DFT results

Cu1 Ga1 Hg2 S1 Te3 (No. 8)
functional: DFT-r2SCAN
mixing enthalpy with respect to I-42m CuHg2GaS4 and I-42m CuHg2GaTe4: 19.71 meV/atom